Computed values

monoclinic ZrO2 (P21/c, #14), Si-on-Zr substitution adjacent to an O interstitial, ground-state structure at each charge state q by DFT-HSE06 (remark: the supercell may bias an open shell's anisotropy; it may have changed its form; not checked against measurements) -> ε(+1/0) − E_VBM at -2% biaxial (001) strain 1.546 eV
low-cristobalite SiO2(101) carrying 4.9 single silanol (≡Si–OH) sites per nm², etch step (*O)3Si(NH2) + HF(g) + H2O(g) → (*O)2SiF(NH2) + *OH + H2O(g) (HF breaking the Si-O back bond, with H2O as the proton's relay), simulation box with 1.63 nm² in-plane area by HSE06-D3(BJ)//r2SCAN+rVV10 with a CCSD(T) cluster correction (remark: not checked against measurements; a better way to the gas may need less) -> desorption energy of the gas-phase product 0.48 eV
amorphous InGaZnO4 (cooled at 270 K/ps), Zn atom (bonded to 4 O at 1.86 to 2.09 Å), defect-free, quenched sample 7 by HSE06 on r2SCAN geometries (remark: such values missed their lab check; a learned potential made the glass) -> nuclear quadrupole coupling constant C_Q of ⁶⁷Zn -27.3 MHz
neutral Te atom interacting with a neutral Tl atom in vacuum, lowest electronic state found, head-on collision, vs. center-of-mass energy by scalar-relativistic PBE0 (remark: not checked against measurements) -> distance of closest approach r_0 at E = 300 eV 1.043 Å, distance of closest approach r_0 at E = 1000 eV 0.781 Å, distance of closest approach r_0 at E = 3000 eV 0.573 Å
GaN, H in an interstitial position, q = +1, defect density 1×10²⁰ cm⁻³, without phonon-carrier scattering by PBEsol (partly with r2SCAN force constants) + T-matrix and Boltzmann transport (remark: the same calculation in r2SCAN missed its lab check on dopants that give free carriers; the defect's scattering is probably a little low; rough, as an atom is too loosely held to be harmonic) -> κ_lat perpendicular to c at 300 K 98.4 W m⁻¹ K⁻¹, lattice contribution to the thermal conductivity in the c direction at 300 K 74.0 W m⁻¹ K⁻¹
clean Ru(0001), ordered monolayer of the thiol C6H6S (R-SH → RS* + ½ H2, R = phenyl) by BEEF-vdW on rev-vdW-DF2 geometries (remark: this kind of calculation missed its lab check) -> packing density with the lowest energy per molecule among 3.17, 3.97 and 4.54 3.97 molecules/nm²
gas-phase dissociation SiH3(dmp) → SiH3 + dmp, dmp: 3-dimethylaminopropyl by PBE0-D3(BJ)//ωB97X-D3(BJ) (remark: not checked against measurements) -> dissociation energy at 0 K 3.52 eV
HfCl4 adsorbed on bare monoclinic HfO2(-111), coverage 0.76 per nm², intact by r2SCAN+rVV10 (remark: partly dissociated, with a bond stretched by over 18%) -> surface deformation energy 2.48 eV, adsorbate deformation energy 3.01 eV, interaction energy between the distorted adsorbate and distorted surface -8.97 eV, nonlocal correlation contribution to the adsorption energy (dispersion) -0.70 eV, change in vibrational zero-point energy (ZPE) due to adsorption 0.03 eV, top harmonic vibrational wavenumber of the adsorbate 372 1/cm
magnesium- and titanium-codoped wurtzite AlN, with 16.7% and 16.7% of cation sites occupied, respectively, zero stress, one Al32Mg8Ti8N48 special quasirandom structure (SQS) by DFT-HSE06 -> ε_11^S (static, ⊥ c) 9.21, c-axis static dielectric constant, strain-clamped 11.55
reaction Ni(tmeda)(CH3)Cl* + H* → Ni(tmeda)Cl* + CH4* on Al/Ni-terminated NiAl(110), tmeda: tetramethylethylenediamine by harmonic transition-state theory on r2SCAN+rVV10//rev-vdW-DF2 (remark: the same calculation in rev-vdW-DF2 missed its lab check on barriers) -> log10 k_b (s⁻¹ per site, unit coverages) at 300 °C 0.2
beta-Si3N4 (P63/m), C on N's site next to P on Si's site, charge +1, spin 1/2, on the N site with 3 Si at a mean 1.73 Å, about Cs symmetry, nucleus: N with 3 Si at 1.73 to 1.75 Å, 2.82 Å from the atom with the most spin, mean of 2 alike by r2SCAN on HSE06 geometries -> ¹⁴N quadrupole coupling constant e²qQ/h -1.77 MHz, integrated spin magnetization in the atom's Voronoi volume 0.075 electrons
bare W(110) versus amorphous Si3N4 with 4.3 NH2 and 4.3 NH per nm², initial uptake of dicarbonyl(methylcyclopentadienyl)(nitrosyl)molybdenum after the inhibitor aniline (100 Pa; a layer with a one-molecule gap in each cell wherever it stays), at 10 Pa precursor by transition-state theory on rev-vdW-DF2//r2SCAN+rVV10 (no better than guessing on published processes) (remark: this method missed its lab check on sticking probabilities; first steps on ideal surfaces, not a film's selectivity; one patch of a glass that a learned potential made; the slab has a lower form; this approach missed its lab check on selectivity; uptake on W(110) may be too high) -> log10[uptake rate on W(110) / uptake rate on Si3N4] at 150 °C 12.9, log10[uptake rate on W(110) / uptake rate on Si3N4] at 250 °C 11.5, log10[uptake rate on W(110) / uptake rate on Si3N4] at 350 °C 10.5
dimerized Si(100)-(2×1) surface saturated with one H atom per dimer atom, (1,3-cyclohexadiene)(p-cymene)ruthenium adsorbed, 1.18 nm² of surface per supercell by HSE06-D3(BJ)//r2SCAN+rVV10 (remark: not checked against measurements; crowded by its periodic images) -> molecular ΔE_ads (negative for binding) -0.92 eV
HfSiO4 (I41/amd), vacancy of Hf next to a vacancy of O, charge -3, spin 1/2, about Cs symmetry, nucleus: Hf with 8 O at 2.11 to 2.26 Å, 3.65 Å from the atom with the most spin by DFT-HSE06 (remark: the isotropic part lacks core polarization) -> hafnium-177 hyperfine interaction tensor eigenvalue closest to zero 29.0 MHz, intermediate-magnitude principal value of the ¹⁷⁷Hf hyperfine tensor 29.2 MHz, largest-magnitude principal value of the ¹⁷⁷Hf hyperfine tensor 35.7 MHz
the aqueous cleavage of the Ge-O bond of Ge(OH)3-OSiH3 (a cluster model of SiGe's oxide) by OH⁻, 3 further explicit waters, etchant at 1 mol/L, associative path by PBE0-D3(BJ)/SMD//B3LYP-D4 (remark: this method missed its lab check) -> G_rel of the reactant complex (RC) at 25 °C, with the infinitely separated reactants set to zero -7.9 kJ/mol, activation free energy ΔG‡ from the isolated reactants to TS1 at 25 °C (H transfer with formation of the Ge-O bond) 22.4 kJ/mol, ΔG(INT) vs. separated reactants (adduct, 25 °C) -18.9 kJ/mol, G(TS2) − G(separated reactants) for the Ge–O bond-breaking step at 25 °C 5.6 kJ/mol, ΔG of the product complex vs. separated reactants (25 °C) -21.0 kJ/mol
amorphous gallium zinc oxide (Ga:Zn = 2:1 in atomic ratio) with interstitial chlorine, at a site hosting a chloride anion at q = -1, Cl coordinated to Ga (2.26 Å) and Zn (2.55 Å), E_F = E_C, ½Cl2 reference by HISS (remark: a learned potential made the glass; not checked against measurements; one site in one model; includes a lasting rearrangement of the glass) -> E_form, charge state -1 -0.76 eV
TiSi2 (Cmcm, #63), anti-site disordering, direction-averaged, atomic motion neglected, long-range order 0.75, ordered limit 1, random limit 0 by r2SCAN + Kubo-Greenwood on PBEsol geometries (remark: not checked against measurements) -> residual resistivity ρ_0 176 μΩ cm
bare Cu(111), MoCl5 adsorbed on a full inhibitor layer of pyridine (bound by pyridine → C5H4N* + ½ H2; 4.7 per nm²), less one molecule per cell,, 1.48 nm² cell, gas at 10 Pa by transition-state theory on r2SCAN+rVV10 (remark: not checked against measurements; with estimated vibrations) -> log10(θ) at adsorption-desorption equilibrium for the intact molecule, 400 °C, reactions ignored 0.0
Ir (Fm-3m), A step (close-packed, with a square microfacet) on the (111) surface, unreconstructed, one layer high, from the vicinal (223) surface with terraces 11.0 Å wide by LDA on rescaled PBEsol geometries (remark: the same calculation in r2SCAN+rVV10 missed its lab check) -> formation energy per step-edge period 742 meV, E_step per unit length 274.2 meV/Å
clean TiN(100) surface, MoOCl4 adsorbed on a full inhibitor layer of butanethiol (bound by BuSH → C4H9S* + ½ H2; 5.6 per nm²), less one molecule per cell,, 1.78 nm² of surface per supercell by r2SCAN+rVV10 (remark: not checked against measurements; it binds more strongly between the inhibitors; the adsorbed precursor is ionized, so this holds only at about one per cell; the reference layer relaxed to a lower form) -> molecular ΔE_ads (negative for binding) -1.35 eV
gas-phase dissociation In(C5Me5)Me2⁻ (rearranged) → In(C5Me5)Me + CH3⁻ by ωB97M-V//ωB97X-D3(BJ) (remark: not checked against measurements) -> energy of dissociation at 0 K 2.92 eV
decomposition step of surface-bound cyclic CH2CH2CH2CH2CH2CH2 to cyclic CH2CH2CH2CH2CH2CH plus adsorbed H on Rh(111) by RPBE//rev-vdW-DF2 (remark: the reactant is unbound in this method, so this means little) -> activation energy from the adsorbed reactant 0.89 eV
LaPtSi2 (Cmcm, #63), relaxed using the r2SCAN functional, c the shortest axis and b the longest by r2SCAN+SOC -> ρλ along the a axis at constant λ 15.1 ×10⁻¹⁶ Ω m², ρλ along the b axis at constant λ 32.9 ×10⁻¹⁶ Ω m², product of bulk resistivity and electron mean free path for current along c, with constant mean free path 15.1 ×10⁻¹⁶ Ω m², resistivity times electron mean free path (same λ for all states, from the directional mean of the conductivity) 18.4 ×10⁻¹⁶ Ω m²
gas-phase dissociative electron attachment e⁻ + MoMeF4 → MoF4⁻ + CH3 by ωB97M-V//ωB97X-D3(BJ) (remark: not checked against measurements) -> thermochemical reaction threshold ΔE(0 K) -0.63 eV
the reaction Si2H6* → 2 SiH3* on Mo(110) precovered with 3.6 Br per nm², 1.12 nm² cell by r2SCAN+rVV10//rev-vdW-DF2 (remark: the same calculation in rev-vdW-DF2 missed its lab check on clean surfaces' barriers; it may split as it lands; only an estimate, as no saddle converged; further bonds break past the saddle; the top lies below the separated reactants or products) -> activation energy from the adsorbed reactant -0.10 eV
gas-phase reaction Al(C2H5)3 → Al(C2H5) + CH3CH2CH2CH3 by CCSD(T)//PBE0-D3(BJ) (remark: not checked against measurements) -> molar reaction enthalpy at 298 K 113.9 kJ/mol
aqueous cleavage of the Sn-O bond of Sn(CH3)(OH)2-OSn(OH)2CH3 (a cluster model of a tin-oxo resist) by H2PO4⁻, 3 additional explicit water molecules, 1 M etchant, pathway in which the metal first binds the incoming group by B3LYP-D4/C-PCM (remark: this method missed its lab check; the metal has fewer neighbors than in many solids, so may react far more easily than its film; the metal may hold too few waters; ωB97M-V's barriers on metals are below measured ones; forms with a further bridge, which can be much lower, were left out) -> ΔG at 25 °C from the lower to the upper of the two points defining the ωB97M-V barrier 39.2 kJ/mol
bare W(110), reaction HfCp2Me2 → Hf(C5H5)2Me* + Me* (HfCp2Me2 = bis(cyclopentadienyl)dimethylhafnium) at a full inhibitor layer of ethanol (bound by EtOH → C2H5O* + ½ H2; 6.7 per nm²), less one molecule per cell,, 1.48 nm² cell, gas at 10 Pa by transition-state theory on r2SCAN+rVV10 (remark: not checked against measurements; an unconfirmed saddle; the reference layer relaxed to a lower form; with estimated vibrations) -> Arrhenius E_a of the reaction from the adsorbed state at 250 °C 2.17 eV, log10 of the pre-exponential factor for the reaction from the adsorbed state in s⁻¹ at 250 °C 10.0, log10 of the forward rate constant from the adsorbed state (s⁻¹) at 250 °C -10.9, log10 of the forward turnover frequency in s⁻¹ at 250 °C, neglecting the reverse reaction -18.9
corundum (Al2O3), Ge–vacancy pair moving on the Al sublattice, path: the lowest for long-range travel within one plane, charge -2 by DFT-PBEsol (remark: not checked against measurements) -> diffusion energy barrier 2.16 eV
Ni adatom on Ag(111) by transition-state theory on RPBE with r2SCAN+rVV10's prefactor (remark: the same calculation in r2SCAN+rVV10 missed its lab check on barriers; only a scale, as the barrier is under 3 kT) -> k_hop per path along the easiest direction (T = 25 °C) 2.7e+11 s⁻¹, k_hop per path along the easiest direction (T = 100 °C) 4e+11 s⁻¹, k_hop per path along the easiest direction (T = 250 °C) 6.4e+11 s⁻¹, k_hop per path along the easiest direction (T = 400 °C) 8.4e+11 s⁻¹
Zr-O cleavage reaction in the wet etch of Zr silicate by aqueous OH⁻ (model cluster Zr(OH)3-OSi(OH)3), 3 extra explicit H2O, [etchant] = 1 M, hydrolysis pathway by LC-ωPBE-D3(BJ)/SMD//B3LYP-D4 (remark: this method missed its lab check; includes the metal's uptake of water; the metal may hold too few waters; forms with a further bridge, which can be much lower, were left out) -> G_rel of the reactant complex (RC) at 25 °C, with the infinitely separated reactants set to zero -67.5 kJ/mol, activation free energy ΔG‡ for breaking the Zr-O bond at 25 °C (referenced to infinitely separated reactants) -20.8 kJ/mol, ΔG of the product complex vs. separated reactants (25 °C) -46.5 kJ/mol
clean InP(110) surface after uptake of 12.2 H atoms/nm², periodic surface cell, 1.47 nm² in area by r2SCAN+rVV10 (remark: a rebuilt layer, which a real surface needn't reach) -> mean net atomic charge (Bader) of added H with 1 In neighbours -0.36 e, mean H-In bond distance for added H coordinated to 1 In 1.733 Å